DFT results

Formula; Case; Method; Remark; Result
amorphous HfO2 with 6.7 F per nm²; "surface O atom (bonded to H and 3 Hf; 3.4 Å below the adsorbate-free surface's top heavy atom) beside reacted acetic acid (split into C2H3O2 (on Hf) and H (on O)), coverage 0.84 per nm²"; r²SCAN+rVV10; "one small patch, and a learned potential made the glass; the surface is metastable, as it has a lower form; other products may be lower"; "r(O-H) 0.97 Å; min. O-Hf bond distance 2.17 Å; maximum O–Hf bond length 2.38 Å"
amorphous Al2O3 with a surface OH density of 7.2 nm⁻²; "surface O atom (bonded to H and Al, and to Si of the adsorbate; 0.1 Å below the adsorbate-free surface's top heavy atom) beside intact adsorbed SiCl2, adsorbed at an areal density of 0.90/nm²"; r²SCAN+rVV10; "one small patch, and a learned potential made the glass; the surface is metastable, as it has a lower form; at best metastable, as a reacted form is lower; a bond of the surface opens"; "r(O-H) 0.97 Å; r(O-Al) 1.84 Å; oxygen–silicon bond distance to the adsorbate 1.81 Å"
bare Cu(111) surface; O atom (bonded to H, and to 3 Cu of the surface) of intact adsorbed OH, adsorbed at an areal density of 1.14/nm²; r²SCAN+rVV10; -; "r(O-H) 0.96 Å; shortest O–Cu bond length to the surface 2.00 Å; largest O(adsorbate)–Cu(surface) bond distance 2.01 Å; height above the topmost non-hydrogen atom of the adsorbate-free surface 1.3 Å"
α-cristobalite SiO2(101) with 4.9 single silanols per nm²; "surface O atom (bonded to H and Si, and to Hf of the adsorbate; level with the adsorbate-free surface's top heavy atom) beside the adsorbed product of the step O-HfCl3* + H2O → O-HfCl2(OH)* + HCl (earlier: HfCl4 binds at O-H and loses Cl as HCl), coverage 0.61 per nm²"; r²SCAN+rVV10; the product may have lower forms; "r(O-H) 0.97 Å; r(O-Si) 1.67 Å; oxygen–hafnium bond distance to the adsorbate 2.32 Å"
bare Si(100) in the p(2×2) buckled-dimer reconstruction; O atom (bonded to H and C) of intact adsorbed acetylacetone (enol), adsorbed at an areal density of 0.85/nm²; r²SCAN+rVV10; at best metastable, as a reacted form is lower; "r(O-H) 0.97 Å; r(O-C) 1.45 Å; height above the topmost non-hydrogen atom of the adsorbate-free surface 1.8 Å"
amorphous InGaZnO4 with a surface OH density of 6.9 nm⁻²; "surface O atom (bonded to H, Ga and In; 0.3 Å below the surface's top heavy atom; one of 2 alike)"; r²SCAN+rVV10; "one small patch, and a learned potential made the glass; the surface is metastable, as it has a lower form"; "r(O-H) 0.96 Å; r(O-Ga) 1.95 Å; r(O-In) 2.11 Å"
bare Ge(100), with buckled dimers (p(2×2)); O atom (bonded to H and C, and to Ge of the surface) of intact adsorbed MeOH, coverage 0.78 per nm²; r²SCAN+rVV10; -; "r(O-H) 0.97 Å; r(O-C) 1.45 Å; distance from adsorbate O to the bonded surface Ge atom 2.13 Å; height above the topmost non-hydrogen atom of the adsorbate-free surface 1.3 Å"
(111)-oriented TiN with O on every N site of the next growth layer and H attached to one of every three such O atoms; "surface O atom (bonded to H and 3 Ti; level with the surface's top heavy atom; one of 4 alike)"; r²SCAN+rVV10; an idealized termination; "r(O-H) 0.96 Å; r(O-Ti) 2.13 Å"